Calculated properties

When a Fe-on-Ga substitution (FeGa) in beta-Ga2O3 (lowest-energy structure taken separately for each charge) is calculated with HSE06 (remark: the spin is unsure; the supercell may bias an open shell's anisotropy; not checked against measurements), the change in formation energy per unit tensile biaxial strain in the (001) plane for charge state +1 with the Fermi level at the valence band maximum is 27 meV/% and the formation energy strain slope, uniaxial tension ∥ [100], q = +1, EF − E_VBM = 0 is 31 meV/%. When a vanadium-on-Hf substitution in monoclinic HfO2 (lowest-energy structure taken separately for each charge) is calculated with DD-r²SCAN (remark: the supercell may bias an open shell's anisotropy; not checked against measurements), the change in formation energy per unit tensile biaxial strain in the (001) plane for charge state -1 with the Fermi level at the valence band maximum is 34 meV/% and the formation energy strain slope, uniaxial tension ∥ [100], q = -1, EF − E_VBM = 0 is -34 meV/%. We ran DD-r²SCAN on a Li-on-Al substitution (LiAl) in sapphire (Al2O3) (lowest-energy structure taken separately for each charge) (remark: the supercell may bias an open shell's anisotropy; not checked against measurements) and found that its change in formation energy per unit tensile biaxial strain in the (001) plane for charge state -1 with the Fermi level at the valence band maximum is -195 meV/%, its lowest slope of formation energy vs. tensile strain among defect orientations, uniaxial stress along [100], charge -1, Fermi level at the valence band maximum is -71 meV/% and its max. dE_f/dε over orientations (uniaxial stress ∥ [100], tensile ε > 0, q = -1, EF = E_VBM) is -67 meV/%. When a Fe-on-Si substitution (FeSi) in alpha-quartz SiO2 (space group P3_221) (lowest-energy structure taken separately for each charge) is calculated with DD-r²SCAN (remark: the supercell may bias an open shell's anisotropy; not checked against measurements), the change in formation energy per unit tensile biaxial strain in the (001) plane for charge state -1 with the Fermi level at the valence band maximum is -70 meV/%, the lowest slope of formation energy vs. tensile strain among defect orientations, uniaxial stress along [100], charge -1, Fermi level at the valence band maximum is -44 meV/% and the max. dE_f/dε over orientations (uniaxial stress ∥ [100], tensile ε > 0, q = -1, EF = E_VBM) is -2 meV/%.